Simulation summary

| Compound | Space group | System | Theory | Remark | Result |
|---|---|---|---|---|---|
| KBiS2 | R-3m | Bi on S's site | HSE06 | further charges may be stable | (+3/-1) charge transition level above the VBM 1.02 eV; (+3/-1) charge transition level below the CBM 1.12 eV |
| monoclinic LaCO | C2/m | nitrogen at the oxygen position (N$_\text{O}$), at the allowed chemical potentials that minimize its formation energy | r2SCAN with HSE06 band edges | - | energy of defect formation with the Fermi level at the gap centre 0.87 eV |
| 2-manganese tetraphosphide | - | nitrogen at the phosphorus position (N$_\text{P}$), Wyckoff 2i, x = 0.4, y = 0.3, z = 0.96, growth conditions giving the defect its lowest formation energy | r2SCAN with HSE06 band edges | - | energy of defect formation with the Fermi level at the gap centre 2.29 eV |
| Cs3B6H12Se4Br | P63mc | Si on B's site, site 6c at 0.44 0.56 0.67 | HSE06 | - | (+1/-1) charge transition level above the VBM 3.19 eV; (+1/-1) charge transition level below the CBM 2.43 eV |
| monoclinic Mn$_3$Ca$_2$O$_8$ | C2/m | (1 0 0) face, Ca-terminated, with 4 O beneath, from the bulk band edges | r2SCAN+U | - | CBM depth below vacuum 1.1 eV |
| tetragonal In$_4$Sr$_4$Ba$_5$ | I4/m | (1 1 0) face, In-terminated, with Sr beneath and, on the other side, Ba-terminated, with Ba beneath | r²SCAN | - | average surface energy 0.46 J m-2; mean tensile surface stress averaged over in-plane directions 0.6 N/m |
| monoclinic ordered CuAlSe$_{0.5}$S$_{1.5}$ | C2 | chromium at the copper position (Cr$_\text{Cu}$) | r2SCAN with HSE06 band edges | - | N$_{unpaired}$ (q = +1) 4; N$_{unpaired}$ (q = 0) 5; N$_{unpaired}$ (q = -1) 4 |
| trigonal ScY$_2$N$_3$ | P$\bar{3}$m1 | magnesium at the scandium position (Mg$_\text{Sc}$) | r2SCAN with HSE06 band edges | - | acceptor ionization energy (0/-1) 0.00 eV; (0/-1) charge transition level below the CBM 0.99 eV |